Simulation summary

| compound | symmetry | theory | remark | result |
|---|---|---|---|---|
| L12 La₃In | Pm3̄m | MACE-MPA-0 (machine-learned potential) | - | lowest optical phonon at the zone centre (negative if imaginary) 40.30 cm⁻¹ |
| Ge2Sn2S3Se | Pm | PBE0 | doubtful: the step to a band edge, which was taken from another method's bands, may not hold here | calculated band gap 0.97 eV |